Calculated properties

trigonal CaSn$_2$ in P$\bar{3}$m1, uniaxial strain ε = +4.5% along [11$\bar{2}$0] / HISS / strain energy 9.005 meV per atom / axial stress under uniaxial loading (tensile positive) 2.090 GPa
tetragonal MgZnTe$_2$ in P$\bar{4}$m2, uniaxial strain ε = +1.2% along [001] / TM / strain energy 0.455 meV per atom / axial stress under uniaxial loading (tensile positive) 0.433 GPa
cuprite Cu$_2$O, uniaxial strain ε = +2.25% along [111] / optB88-vdW / strain energy -0.185 meV per atom / axial stress under uniaxial loading (tensile positive) 0.009 GPa
wurtzite ZnS in P63mc, +2% biaxial strain in the (10-10) plane / DFT-PBEsol / strain energy 5.661 meV per atom / mean in-plane stress σ$_∥$ (positive = tensile) 2.715 GPa